DFT results

TaNb3Co8 in Imm2 was studied in r²SCAN (remark: doubtful), where its energy relative to the composition-weighted average of TaCo₂ and NbCo₂ in their P63/mmc forms equals 0.358 meV/atom.